Computed values

DFT-HSE06 predicts that the vacancy-C pair (v_Al–C_Al) in α-alumina [R3̄c] (charge -1, spin 1/2, about C1 symmetry, nucleus: Al with 6 O at 1.80 to 2.05 Å, 1.94 Å from the atom with the most spin) (remark: the isotropic part lacks core polarization) has a smallest-magnitude principal value of the ²⁷Al hyperfine tensor of -17.6 MHz, a principal ²⁷Al hyperfine coupling of second-largest magnitude of -20.6 MHz and a largest-magnitude principal value of the ²⁷Al hyperfine tensor of -20.9 MHz.
DFT-HSE06 gives a C interstitial defect (Cᵢ) in w-aluminum nitride (charge +1, spin 1/2, about Cs symmetry, nucleus: Al with 3 N at 1.85 to 1.86 Å and 1 C at 1.95 Å, 2.72 Å from the atom with the most spin, mean of 2 alike) (remark: the isotropic part lacks core polarization) a smallest-magnitude principal value of the ²⁷Al hyperfine tensor of 115 MHz, a principal ²⁷Al hyperfine coupling of second-largest magnitude of 115 MHz and a largest-magnitude principal value of the ²⁷Al hyperfine tensor of 160 MHz.